Simulation summary

compound & space group & system & functional & remark & magnetic moment [μB/atom] \\
\hline
FeSc3O6 & Cmc21, orthorhombic & AFM stacking of FM (001) layers & r²SCAN & - & 0.0 \\
mu-Mo6Fe7 & - & - & GGA-PBEsol & doubtful & 0.2 \\
Mn2PdGaN & P4/mmm, tetragonal & - & LDA (VWN) & not the ground state & 0.8 \\
PtRhFe & I4mm, tetragonal & sheared by +1.2% between the [001] and [100] axes & r²SCAN & not the ground state & 1.5 \\